First-principles data

interface between RuAl(110) and AlF3(11−20); r2SCAN+rVV10; interfacial spacing d: 2.56 Å
Ag(111)/monolayer WSe2 contact; r2SCAN+rVV10 with HSE06 band edges (remark: this method failed a lab check: a barrier's change between two contacts, against spectra); n-type Schottky barrier height: 0.518 eV; p-type Schottky barrier height: 1.232 eV
I4/mcm CuAl2(110) on Cmme Pb2OClF(010); r2SCAN+rVV10; minimum atom–atom distance between film and substrate: 2.26 Å; interface dipole: 0.02 eV
crystalline Nb3WC4 on amorphous HfO2; r²SCAN (remark: a learned potential made the glass; this method failed its lab check); effective work function: 4.105 eV
tetragonal AlGaAs2(112) [zincblende (110)]/tetragonal Ga2AsP(112) [zincblende (110)], fit 3; r2SCAN+rVV10 with HSE06 band edges (remark: not checked against measurements); band offset VBM(AlGaAs2) − VBM(Ga2AsP): -0.06 eV; band offset CBM(AlGaAs2) − CBM(Ga2AsP): -0.07 eV
tetragonal Pd4S(100) deposited on trigonal Si3N4(10-10); r2SCAN+rVV10 (remark: this method failed a lab check: work of separation); work of separation: 2.39 J m⁻²
ErSi on AlN(000-1); r2SCAN with HSE06 band edges (remark: this method failed its lab check; 4f levels left out); n-type Schottky barrier height: 2.45 eV; p-type Schottky barrier height: 3.16 eV
cubic BP(100)/cubic PbTe(100); r2SCAN+rVV10 with HSE06 band edges; band offset VBM(BP) − VBM(PbTe): -0.30 eV
hexagonal Mo2GaC(0001)/orthorhombic GeAsSe(001) stack; r2SCAN+rVV10 with HSE06 band edges (remark: this method failed a lab check: a barrier's change between two metals on one substrate); n-type Schottky barrier height: 1.28 eV; p-type Schottky barrier height: 1.00 eV
Ba0.5Sr0.5TiO3/SrHfO3 heterojunction (substrate: LaAl0.25In0.75O3(001)); a dielectric-dependent hybrid + spin-orbit coupling; band offset VBM(Ba0.5Sr0.5TiO3) − VBM(SrHfO3): 0.935 eV; calculated band gap of Ba0.5Sr0.5TiO3: 3.150 eV; calculated band gap of SrHfO3: 6.388 eV
Ti(11-20)/monolayer phosphorene contact; r2SCAN+rVV10 with HSE06 band edges (remark: the sheet didn't stay whole; this method failed a lab check: a barrier's change between two contacts, against spectra); n-type Schottky barrier height: 1.404 eV; p-type Schottky barrier height: 0.113 eV
crystalline MoZrN2 gate electrode on amorphous Al2O3; r2SCAN with HSE06 band edges (remark: a learned potential made the glass; doubtful); p-type Schottky barrier height: 4.91 eV
interfacial sulfur impurity on germanium lattice sites, NiGe(001) on Ge(001), 1.03×10¹⁴/cm²; HSE06 (remark: the Fermi level reaches a band edge; an idealized interface; the same calculation in r2SCAN failed its lab check); Schottky barrier height for electrons: 0.76 eV; SBH for holes: -0.02 eV
MgCu2-type NdPt2(111) deposited on cubic RuAl(111); r2SCAN+rVV10; work of separation: 3.94 J m⁻²; minimum atom–atom distance between film and substrate: 2.41 Å; ΔΦ (NdPt2 relative to RuAl): -0.96 eV
Amm2 BaTiO3(100) on Aem2 Bi2TeO5(100); r2SCAN+rVV10; work of separation: 1.28 J m⁻²; minimum atom–atom distance between film and substrate: 2.08 Å
amorphous P0.8La0.2O2.3 gate dielectric on 4H-SiC; r²SCAN (remark: a learned potential made the glass); dielectric layer mass density: 2.716 g/cm3; ε∞ of the gate dielectric: 2.275
hexagonal Hf2S(0001)/hexagonal WSe2(0001) stack; r2SCAN+rVV10 with HSE06 band edges (remark: this method failed a lab check: a barrier's change between two metals on one substrate); n-type Schottky barrier height: 0.52 eV; p-type Schottky barrier height: 0.90 eV
Amm2 BaTiO3(100) on F-43m HfPdSn(100); r2SCAN+rVV10; work of separation: 1.47 J m⁻²; minimum atom–atom distance between film and substrate: 2.01 Å; interface dipole: -0.32 eV
O as an interstitial at the interface of CoSi2(001) on Si(001), with half a plane of Co, 1.69×10¹⁴ per cm²; r²SCAN (remark: an idealized interface; this method failed its lab check); n-SBH shift relative to the undoped interface: 0.00 eV
trigonal HfTe2(0001)/rhombohedral RbLaO2(10-11) stack; r2SCAN+rVV10 with HSE06 band edges (remark: this method failed a lab check: a barrier's change between two metals on one substrate); n-type Schottky barrier height: 3.86 eV; p-type Schottky barrier height: 0.89 eV
tetragonal Hf3Ge(110)/hexagonal WS2(0001) stack; r2SCAN+rVV10 with HSE06 band edges (remark: this method failed a lab check: a barrier's change between two metals on one substrate); n-type Schottky barrier height: 0.60 eV; p-type Schottky barrier height: 0.90 eV
amorphous Hf0.6La0.4O1.54N0.17 gate dielectric on GaAs; dielectric-dependent PBE0 (remark: a learned potential made the glass; this method failed its lab check); calculated forbidden gap width of the dielectric: 4.841 eV
Zr3La gate electrode on amorphous HfO2; r2SCAN with HSE06 band edges (remark: a learned potential made the glass; doubtful); p-type Schottky barrier height: 4.595 eV
CuAl on AlGaN2(0001); r2SCAN with HSE06 band edges (remark: this method failed its lab check); n-type Schottky barrier height: 1.06 eV; p-type Schottky barrier height: 3.12 eV